At the HSE06 level, the Cr₂AgS₄(001) surface (C2/m, No. 12) (15.8 Å film) shows a workfunction of 5.45 eV. According to PBEsol, Sc₂Pd₂Ge₃ (Cmcm, No. 63) has an E_form of -0.80 eV/atom. According to PBEsol, Cu substituting for Pd (site 2 of 4) in PtPd9Au2 (P4/mmm) (1 in 18) has an average DOS within approximately ±0.4 eV of the Fermi level of 1.402 states/eV per atom. According to PBEsol, Ni₂GaS₃ (Cc, No. 9) has a volume of 16.6 Å3/atom. At the rev-vdW-DF2 level, Hf₂ScPt₂Ag₃ (Amm2, No. 38) (remark: doubtful: it includes the strain energy of another functional's geometry) shows an E_form of -0.63 eV/atom. According to r2SCAN+D3(BJ), neutral F at an interstitial site in ZnIn₅Te₈ (C2, No. 5) (28-atom cell) has an average DOS within approximately ±0.4 eV of the Fermi level of 0.288 states/eV per atom. At the PET-MAD-S 1.6+D3(BJ) (machine-learned potential) level, Ca6SeTe5 (C2/m) shows an E_form of -2.02 eV/atom. At the HSE06 level, CsYTe2 (Cmcm) shows a calculated band-gap energy of 2.06 eV. At the r²SCAN level, Mg₂CuAs₂O₈ (P1̄, No. 2) shows a largest atomic spin magnetic moment of 0.700 μB. At the PBEsol level, a neutral I interstitial in Sr4GeTeI2 (P2/m) (32-atom cell) shows a calculated widest band gap in the vicinity of the Fermi level of 0.315 eV and a calculated highest occupied to lowest unoccupied eigenvalue gap of 0.000 eV. At the r2SCAN+D3(BJ) level, a neutral Se-site vacancy in 2H-niobium diselenide (24-atom cell, Se-rich) shows an E_f of 2.34 eV. At the LDA level, an atomically thin sheet of SnPS₃ (R3̄, No. 148) (3 layers) shows a direction-averaged hole mass mh (harmonic mean) of 0.524 m_0. At the HSE06 level, a thin film exposing the (100) face of CaPdBi (about 11 Å thick (on the ordered crystal's own axes), with Zn for the outermost Bi) shows an average DOS within approximately ±0.2 eV of the Fermi level of 0.400 states/eV per atom. At the LDA level, Ti₃Ru₃Ir₂PtSn₃ (Imm2, No. 44) (remark: doubtful: it includes the strain energy of another functional's geometry) shows an E_form of -0.57 eV/atom. At the N12-SX level, Rb2AgCoCl6 (P-3m1) shows a calculated band-gap energy of 2.74 eV. At the PBEsol level, the WAs(110) surface (I4₁md, No. 109) (5.9 Å film) shows an average DOS within approximately ±0.2 eV of the Fermi level of 0.634 states/eV per atom.